Compound	Case	Method	Remark	(+6/+5) charge transition level above the VBM of amorphous In₃GaZn₂O₈ [eV]
C-on-O substitutional defect near the amorphous Al₂O₃/amorphous In₃GaZn₂O₈ heterointerface	5.3 Å from interface 1 on the amorphous In₃GaZn₂O₈ side	TASK	one site in one model; one charge is only metastable; includes a wider rearrangement of the stack; an unsure charge correction; the same calculation in HSE06 missed its lab check	4.03